DFT results

- Fe2IrAu in No. 12: DFT (r2SCAN) magnetic moment 1.80 μB/atom
- CdMg2STe2 in No. 21: hybrid DFT (HSE06) lowest optical phonon at the zone centre (negative if imaginary) 28.04 cm⁻¹
- Ta2HfSi3C6 in P3m1: DFT (r2SCAN) formation energy -0.10 eV/atom
- AlCoIrNi in Pmmm: SevenNet-0 (machine-learned potential) (remark: doubtful: it relaxed to a cell whose proportions differ from the given one's by over 8%) volume 12.5 Å³/atom
- HfMoSe2Te2 in No. 156: DFT (r2SCAN) (remark: doubtful: it includes the strain energy of another functional's geometry) formation energy -0.71 eV/atom
- ScInGaAl in Pmmm: TM (remark: doubtful) mean Fermi velocity 6.119 10⁵ m/s
- Be4S3O in P-43m: AM05 calculated band gap 2.40 eV
- AgIn2GaF6 in No. 164: r2SCAN+SOC electron effective mass 0.59 m_e